formula, space group, case, method, result
phenacite-type Ge₃N₄, -, "(0001) surface plane, t_film = 6.2 Å", WC, theoretical smallest valence-to-conduction band gap at the same k-point 0.944 eV
ordered ScGa₀.₅Al₀.₅O₃, No. 146, "neutral Sc-site vacancy (site 2 of 2), pure-element reservoirs, 40-atom supercell", PBEsol, defect formation enthalpy ΔH_f 12.80 eV